Crystal	System	Functional	Remark	EB(C 1s) (adsorbate-free surface E_vac = 0, calibrated to one experimental line) [eV]
hydroxylated monoclinic HfO2(-111), with 2.3 terminal OH and 2.3 bridging OH per nm²	C atom (bonded to H and C, and to O of the surface) of intact adsorbed C2H2, coverage 0.76 per nm²	r2SCAN ΔSCF on r2SCAN+rVV10 geometries	its lab check passed, but had no case like this; a bond of the surface opens	290.49
bare α-quartz SiO₂(0001), closed by siloxane bridges	C atom (in C3H8N; bonded to 2 H, C and N) of the adsorbed product of the step Hf(NEtMe)4 → Hf(NEtMe)3* + NEtMe*, adsorption density 0.70 nm⁻²	HSE06 ΔSCF on r2SCAN+rVV10 geometries	its lab check passed, but had no case like this; the product may have lower forms	291.70